## Ag3I2Br (Pmmm)
r2SCAN+rVV10 results
average volume per atom: 26.5 Å³/atom

## LiCu2As2 (C2/m)
r2SCAN+rVV10 results
theoretical density: 5.82 g/cm^3
E_compound − E_competing phases: 17 meV atom⁻¹
atomization energy per atom: 3.44 eV atom⁻¹
N(EF): 0.24 per eV per atom

## LuHfBO5 (C2/c)
r2SCAN meta-GGA results
average volume per atom: 11.1 Å³/atom

## BaBi2O2F4 (I4/mmm)
r2SCAN meta-GGA results
formation energy from the elements: -2.65 eV atom⁻¹

## CrRhTe2 (P-3m1)
r2SCAN meta-GGA results
magnetic moment per atom: 0.00 μB/atom

## Li2Mn2(SO4)3 (Fmm2)
r2SCAN meta-GGA results
formation energy from the elements: -1.83 eV atom⁻¹

## LiBaSF (P4/nmm)
HSE06 hybrid DFT results
formation energy from the elements: -2.65 eV atom⁻¹

## Os2IrHg2Zn (P4/mmm)
r2SCAN meta-GGA results
average volume per atom: 15.9 Å³/atom

## KAgPo (Pnma)
r2SCAN+rVV10 results
B0: 32 GPa

## RbGe3AsS5 (C2)
r2SCAN+rVV10 results
magnetic moment per atom: 0.00 μB/atom

## Ti2OF5 (I4/mmm)
PBEsol+Gutzwiller results
mass enhancement in the Gutzwiller approximation: 1.20
T-linear electronic heat capacity coefficient per formula unit within the Gutzwiller approximation (GA): 9.7 mJ/(mol K²)
Gutzwiller rms local moment √⟨m_z²⟩ at the most magnetic site: 1.16 μ_B

## CdZn2Se3 (Cmc21)
r2SCAN+rVV10 results
formation energy from the elements: -0.79 eV atom⁻¹

## ScMgGa (P6_3/mmc)
r2SCAN meta-GGA results
formation energy from the elements: -0.48 eV atom⁻¹

## RbPt4Si4 (I4/m)
r2SCAN meta-GGA results
magnetic moment per atom: 0.00 μB/atom

## Na2FeRuO4 (P2/m), u: 7.0, double counting: following, kelvin: 600
PBEsol+DMFT at 600 K with U = 7 eV, paramagnetic results
paramagnetic DMFT band gap: 0.6 eV
max. long-lived local moment mz (DMFT, PM phase): 4.7 μ_B
largest single-axis instantaneous local moment from dynamical mean-field theory: 4.77 μ_B

## Rb2CrCl4F2 (I4/mmm)
r2SCAN+rVV10 results
formation energy from the elements: -2.19 eV atom⁻¹